Computed values

HfMoGe (Pnma) was studied in DFT-r2SCAN, where its average imaginary part of the interband relative permittivity (800–2500 nm) equals 35.
Within DFT-r2SCAN, RhPt2Zn (Cmmm) is found to have an average imaginary part of the interband relative permittivity (800–2500 nm) of 47.